Simulation summary

According to r2SCAN, VTi2Si2C5 (space group P3m1, #156) (-1.5% equibiaxial strain in (11-20)) has a magnetic moment of 0.08 μB/atom.

At the PBEsol level, FeZn7 (space group Fm-3m) shows a magnetic moment of 0.22 μB/atom.

At the r2SCAN level, BaLuCuCoO5 (space group P4mm, #99) shows a magnetic moment of 0.42 μB/atom.

At the r2SCAN level, AlB2-type MnB2 (space group P6/mmm) (+1.12% shear strain between [1-100] and [0001]) shows a magnetic moment of 0.00 μB/atom. Experiment gives unstrained MnB2 (AlB2 type, P6/mmm) a saturation moment per atom of 0.0833 μB (bulk magnetic measurements).